{"formula": "(11-21)-oriented Ga2 Ge3 O14 Sn1 Sr3 surface", "sg": "P321", "xc": "r2SCAN meta-GGA", "remark": "may be polar", "surface energy [J/m²]": 1.26}
{"formula": "fluorite calcium fluoride", "xc": "EOM-CCSD", "mean energy of the F centre's absorption band by EOM-CCSD [eV]": 3.83, "photon energy of the lowest part of the F centre's band by EOM-CCSD [eV]": 3.83, "splitting of the F centre's band by EOM-CCSD [eV]": 0.00}
{"formula": "K3PtO4", "sg": "P4/mmm", "case": "(111) surface", "xc": "r2SCAN meta-GGA", "surface energy [J/m²]": 0.27}
{"formula": "Y5W4Mo2O26", "sg": "P1", "xc": "r²SCAN+U", "density [g/cm³]": 5.49, "energy above competing phases [meV/atom]": 64}
{"formula": "scandium difluoride", "sg": "P2_1/c", "xc": "r2SCAN meta-GGA", "shear modulus [GPa]": 24, "Young's modulus [GPa]": 62}
{"formula": "Cu1 Na3 Nb2 O12 Sb2", "sg": "P-1", "xc": "HSE06 hybrid DFT", "computed band gap [eV]": 2.02}
{"formula": "Ba1 Ga4 O7", "sg": "P-31c", "xc": "HSE06 hybrid DFT", "computed least direct gap [eV]": 4.96}
{"formula": "Al3 Co1 Zr2", "sg": "P6_3/mmc", "xc": "r2SCAN meta-GGA", "largest atomic moment [μB]": 1.24, "magnetisation [T]": 0.30, "size of the spin polarisation at Fermi level [%]": 7, "lead of parallel spins over the best other order [meV per magnetic atom]": 37}
{"formula": "Al1 Cu4 Ga3 Te8", "sg": "C2", "case": "H in an interstitial position (H_i)", "xc": "r²SCAN+rVV10, against HSE06's band edges", "defect's deepest level, from the nearer band edge [eV]": 0.51, "defect's donor level, below the conduction-band bottom [eV]": 0.96, "defect's acceptor level, above the valence-band top [eV]": 0.51, "formation energy of interstitial H⁺ at the valence-band top [eV]": 1.52}
{"formula": "Cu1 Li2 Sb1 Se4", "sg": "I-42m", "xc": "DFT (PBEsol)", "density [g/cm³]": 4.56, "energy above competing phases [meV/atom]": 77}
{"formula": "Tl2CS3", "sg": "Cmcm", "case": "(111) surface", "xc": "r²SCAN+rVV10", "surface energy [J/m²]": 0.26}
{"formula": "Cd3 N4 W1", "sg": "I-42m", "xc": "HSE06 hybrid DFT", "computed band gap [eV]": 2.04}
{"formula": "2H-silicon carbide", "xc": "a search for surface states (r²SCAN)", "computed reach of empty surface states into the gap [eV]": 0.80, "computed reach of filled surface states into the gap [eV]": 0.02, "computed part of the gap that surface states fill [eV]": 0.82}
{"formula": "Gd4 O4 Se5 V3", "sg": "R-3m", "xc": "r2SCAN meta-GGA", "largest atomic moment [μB]": 6.86, "magnetisation [T]": 0.00, "lead of parallel spins over the best other order [meV per magnetic atom]": -38}
{"formula": "(10-11)-oriented C14 Ta13 Zn1 surface", "sg": "R-3", "xc": "r2SCAN meta-GGA", "surface energy [J/m²]": 2.08}
{"formula": "(201)-oriented Cl1 Ga1 Mg1 S3 Zn1 surface", "sg": "Pc", "xc": "r2SCAN meta-GGA", "remark": "perhaps lowered by a distortion", "surface energy [J/m²]": 0.39}